compound	case	theory	remark	²H quadrupole coupling C_Q (eQV_zz/h) [MHz]	quadrupole asymmetry parameter η
low-density a-InGaZnO4 (ρ = 4.75 g/cm³)	H atom (neighbours Ga at 1.66 Å (which has 4 O), Zn at 1.84 Å (4 O); nearest O at 2.49 and 2.62 Å) at an O vacancy holding one H (charge -1; as H on metal; the missing O was bonded to 1 In, 1 Ga and 2 Zn; nearest metals Zn at 1.7 Å, Ga at 2.0 Å, Zn at 2.3 Å, In at 2.5 Å and Zn at 3.2 Å)	LAK on r2SCAN geometries	such values missed their lab check, which had only other elements; a learned potential made the glass; it may ionize in a larger cell; metals trap two of the electrons, and in HSE06 such forms are almost never as stable as charge +1	0.070	0.07